PBEsol on HSE06 geometries run on GaN (gallium(III) nitride), F_N-P_N pair, charge +1, spin 1/2, about C1 symmetry, nucleus: Ga with 4 N at 1.93 to 1.95 Å, 5.17 Å from the atom with the most spin (remark: this charge is never the stable one; the isotropic part lacks core polarization) finished: ⁶⁹Ga isotropic hyperfine coupling = 55.9 MHz, b(⁶⁹Ga) (axial hf term, A∥ = a + 2b) = 3.02 MHz
PBEsol on HSE06 geometries run on β-gallia, C_O-Ca_Ga pair, charge 0, spin 1/2, on the O site with 3 Ga at a mean 1.91 Å and the Ga site with 6 O at a mean 2.00 Å, about C1 symmetry, nucleus: Ga with 5 O at 1.99 to 2.08 Å and 1 C at 2.06 Å, 2.06 Å from the atom with the most spin (remark: the isotropic part lacks core polarization) finished: ⁶⁹Ga isotropic hyperfine coupling = -26.3 MHz, b(⁶⁹Ga) (axial hf term, A∥ = a + 2b) = 5.57 MHz